Calculated properties

compound	symmetry	case	experiment	theory	remark	result
Ge3Si11	R3m, no. 160	[1-100] axis strained uniaxially by +2.4%	-	GFN1-xTB (tight binding)	-	strain energy 4.593 meV atom⁻¹; tension-positive uniaxial stress 2.730 GPa
Ga5N4As	I-4m2, no. 119	lattice fixed to that of Al5N4As	-	PBEsol	-	near-Fermi-level density of states (DOS, window half-width ≈ 0.2 eV) 0.100 states/eV per atom
V2PdGa	P4/mmm	-	-	r2SCAN	-	volume 14 Å³/atom
Mo	Im-3m	-3% uniaxial strain along [001]	-	HSE06	-	near-Fermi-level density of states (DOS, window half-width ≈ 0.2 eV) 0.450 states/eV per atom; ⟨vF⟩ 9.770 10⁵ m/s
ZrSnS2Se2	P-3m1	-	-	r2SCAN+rVV10	-	effective mass of electrons 0.43 m₀
CsAgCdSe2	Cmme, no. 67	-	-	PBEsol	-	ΔEf -0.7 eV/atom
MnAu2	I4/mmm, no. 139	-	-	OFR2	doubtful	⟨vF⟩ 8.526 10⁵ m/s
NaRhS2	P-3m1, no. 164	-	-	r2SCAN+D3(BJ)-ATM	-	orientationally averaged effective hole mass (harmonic average) 1.336 m₀
Y6Ge2TeSe3	C2, no. 5	-	-	r2SCAN	-	theoretical density 5.656 g/cm³; mean nearest-neighbour (NN) spacing 2.880 Å; lattice parameter along the a axis 7.190 Å; length of lattice vector b 12.56 Å; cell length c 7.181 Å; lattice angle β of the conventional cell 109.2 degrees
AgAl2S3I	Cm, no. 8	-	-	PET-MAD-S 1.6 (machine-learned potential)	-	ΔEf -1.0 eV/atom
CsRbS	P42/mmc	-	-	PET-OMAD-S (machine-learned potential)	-	elastic modulus C44 2.28 GPa; Hill-averaged Poisson ratio 0.396; polycrystalline longitudinal sound velocity 2.586 km s⁻¹; aggregate shear-wave velocity VS 1.072 km s⁻¹; Debye temperature ΘD from the average sound velocity 105.2 K
Al2S2Se	Imm2, no. 44	-	-	r2SCAN	-	orientationally averaged effective hole mass (harmonic average) 0.822 m₀
Ta3NbRh4	I4/mmm, no. 139	-	-	PBEsol	-	elastic modulus C33 426.9 GPa; elastic modulus C44 123.0 GPa; Hill-averaged Poisson ratio 0.335; polycrystalline longitudinal sound velocity 5.210 km s⁻¹; aggregate shear-wave velocity VS 2.594 km s⁻¹; Debye temperature ΘD from the average sound velocity 348.6 K
MoNi2P2	P-3m1, no. 164	-	-	PBEsol	-	ΔEf -0.5 eV/atom
CsLiZnO2	P3m1, no. 156	-	-	TM	doubtful: the cell isn't fully relaxed	volume 15 Å³/atom
Ti2In	Cmcm, no. 63	-	-	r2SCAN	-	volume 18 Å³/atom
Hf3Cu	P4/mmm	-	-	LAK	-	ΔEf 0.0 eV/atom
Tl2PdHgCl6	C2/m	-	-	PBEsol	without LO-TO splitting	highest optical phonon frequency at Γ 352 1/cm
Al4SnSb2Te	I-42m, no. 121	-	-	PET-OMAD-S (machine-learned potential)	-	ΔEf -0.1 eV/atom
MgZn2S3	P3m1, no. 156	+1% biaxial (0001) strain at constant perpendicular cell length	-	r2SCAN	-	mean nearest-neighbour (NN) spacing 2.361 Å; minimum first-shell distance around Mg 2.415 Å; longest Mg–X distance (X = first-shell neighbor) 2.461 Å
RbNbSe3	Cmc21, no. 36	(001)-plane biaxial strain: +2%	-	SOGGA11	doubtful: it relaxed to a cell whose proportions differ from the given one's by over 8%	strain energy 1.744 meV atom⁻¹; average in-plane stress (tensile positive) 0.532 GPa
L12 MnNi3	-	(001)-plane biaxial strain: -0.8%	unstrained MnNi3 (ordered fcc, Pm-3m): band gap = 0 eV (metallic, no gap)	PBEsol	-	calculated E_gap 0.0 eV
GeInSbSe	P3m1, no. 156	-	-	rev-vdW-DF2	-	Hill shear modulus 17.36 GPa; aggregate Young's modulus Y (VRH) 43.53 GPa; elastic modulus C11 75.11 GPa; elastic modulus C12 19.47 GPa; elastic modulus C13 19.57 GPa; elastic modulus C33 28.14 GPa
Zr6Al2GaC3	C2/m, no. 12	(001)-plane biaxial strain: -1%	-	PET-OMAD-S (machine-learned potential)	-	strain energy 2.746 meV atom⁻¹; average in-plane stress (tensile positive) -2.677 GPa